DFT results

We ran PET-OMat-S (machine-learned potential) on MnFe7N2 (I4/mmm) (remark: not the ground state; without LO-TO splitting) and found that its maximum zone-center phonon frequency (no LO-TO splitting) is 616 cm⁻¹. When SrYNO (P4/mmm) is calculated with LDA (remark: without LO-TO splitting), the maximum zone-center phonon frequency (no LO-TO splitting) is 437 cm⁻¹. We ran PBEsol on WRu3N4 (P3m1) (remark: without LO-TO splitting) and found that its maximum zone-center phonon frequency (no LO-TO splitting) is 760 cm⁻¹. We ran PBEsol on Hf2NbN (Cmmm) (remark: without LO-TO splitting) and found that its maximum zone-center phonon frequency (no LO-TO splitting) is 662 cm⁻¹. We ran PBEsol on TaNi2Cu (I4/mmm) (remark: without LO-TO splitting) and found that its maximum zone-center phonon frequency (no LO-TO splitting) is 238 cm⁻¹. When Nb6CN2 (P312) is calculated with PET-OMAD-S (machine-learned potential) (remark: without LO-TO splitting), the maximum zone-center phonon frequency (no LO-TO splitting) is 634 cm⁻¹. We ran PBEsol on MoNiGa (Imma) (remark: without LO-TO splitting) and found that its maximum zone-center phonon frequency (no LO-TO splitting) is 412 cm⁻¹. When Ta3AlC2 MAX phase (+0.5% uniaxial deformation along [0001]) is calculated with PBEsol (remark: without LO-TO splitting), the maximum zone-center phonon frequency (no LO-TO splitting) is 706 cm⁻¹. We ran r²SCAN on Al3PAsSb (C222_1) (at p = 4.5 GPa) (remark: without LO-TO splitting) and found that its maximum zone-center phonon frequency (no LO-TO splitting) is 453 cm⁻¹. We ran PET-OMat-S (machine-learned potential) on V6ZnSb (Pm-3) (remark: without LO-TO splitting) and found that its maximum zone-center phonon frequency (no LO-TO splitting) is 252 cm⁻¹. When CdIn2SiO6 (R3) ((0001) biaxial strain, ε = +2.25%) is calculated with r²SCAN (remark: without LO-TO splitting), the maximum zone-center phonon frequency (no LO-TO splitting) is 673 cm⁻¹. When SrCa2AuN (P4/mmm) is calculated with PET-OMAD-S (machine-learned potential) (remark: without LO-TO splitting), the maximum zone-center phonon frequency (no LO-TO splitting) is 313 cm⁻¹. When Co5Li (P4/mmm) is calculated with r²SCAN (remark: without LO-TO splitting), the maximum zone-center phonon frequency (no LO-TO splitting) is 397 cm⁻¹. We ran PET-OMat-S (machine-learned potential) on SrPd2In (P6_3/mmc) (+1% uniaxial deformation along [11-20]) (remark: without LO-TO splitting) and found that its maximum zone-center phonon frequency (no LO-TO splitting) is 171 cm⁻¹. When Li6AgAuO2 (P-6m2) is calculated with SevenNet-0 (machine-learned potential) (remark: without LO-TO splitting), the maximum zone-center phonon frequency (no LO-TO splitting) is 739 cm⁻¹. When RbNa2TaSe4 (I-42m) (at p = 2 GPa) is calculated with PBEsol (remark: without LO-TO splitting), the maximum zone-center phonon frequency (no LO-TO splitting) is 278 cm⁻¹. We ran PBEsol on EuAgTeF (P4/nmm) (using the EuAgSeF cell parameters) (remark: without LO-TO splitting) and found that its maximum zone-center phonon frequency (no LO-TO splitting) is 290 cm⁻¹. We ran HSE06 on Ba2FeInO6 (Fm-3m) (remark: not the ground state; without LO-TO splitting) and found that its maximum zone-center phonon frequency (no LO-TO splitting) is 682 cm⁻¹. We ran rVV10 on As4Se3 (tetraarsenic triselenide) (R-3m) (remark: without LO-TO splitting) and found that its maximum zone-center phonon frequency (no LO-TO splitting) is 256 cm⁻¹. We ran r²SCAN on MgSnO3 (magnesium metastannate) (Pnma) (using the CdSnO3 cell parameters) (remark: without LO-TO splitting) and found that its maximum zone-center phonon frequency (no LO-TO splitting) is 617 cm⁻¹. We ran PET-OMAD-S+D3(BJ) (machine-learned potential) on Li2InAlSe4 (I-4) (remark: without LO-TO splitting) and found that its maximum zone-center phonon frequency (no LO-TO splitting) is 399 cm⁻¹. When Ti2AlN MAX phase (under biaxial strain of +1% in the (0001) plane, other dimensions fixed) is calculated with HSE06 (remark: without LO-TO splitting), the maximum zone-center phonon frequency (no LO-TO splitting) is 599 cm⁻¹. When Bi2S2Se (Immm) is calculated with PET-OMAD-S (machine-learned potential) (remark: without LO-TO splitting), the maximum zone-center phonon frequency (no LO-TO splitting) is 212 cm⁻¹. When Mg3HgO4 (C2/m) is calculated with MACE-MPA-0 (machine-learned potential) (remark: without LO-TO splitting), the maximum zone-center phonon frequency (no LO-TO splitting) is 521 cm⁻¹. We ran HSE06 on NaLi2P (R3m) (remark: without LO-TO splitting) and found that its maximum zone-center phonon frequency (no LO-TO splitting) is 480 cm⁻¹. We ran r²SCAN on SrHfV2O8 (C2/m) (+1.5% uniaxial deformation along [001]) (remark: without LO-TO splitting) and found that its maximum zone-center phonon frequency (no LO-TO splitting) is 971 cm⁻¹. We ran r2SCAN+D3(BJ)-ATM on InAl3Sb4 (Pmm2) (remark: without LO-TO splitting) and found that its maximum zone-center phonon frequency (no LO-TO splitting) is 335 cm⁻¹. We ran HISS on MgIn2Se4 (magnesium indium selenide) (I-42m) ((110) biaxial strain, ε = +0.8%) (remark: without LO-TO splitting) and found that its maximum zone-center phonon frequency (no LO-TO splitting) is 281 cm⁻¹. When GaAl3N3As (P3m1) ((0001) biaxial strain, ε = -1.6%) is calculated with PBEsol (remark: without LO-TO splitting), the maximum zone-center phonon frequency (no LO-TO splitting) is 707 cm⁻¹. We ran SevenNet-l3i5 (machine-learned potential) on GaAl3As3Sb (Cm) (remark: without LO-TO splitting) and found that its maximum zone-center phonon frequency (no LO-TO splitting) is 331 cm⁻¹. When Sr2Ag3In (Cm) is calculated with r²SCAN (remark: without LO-TO splitting), the maximum zone-center phonon frequency (no LO-TO splitting) is 141 cm⁻¹. We ran r²SCAN on FeCo3Pt2 (P2/m) (remark: without LO-TO splitting) and found that its maximum zone-center phonon frequency (no LO-TO splitting) is 295 cm⁻¹.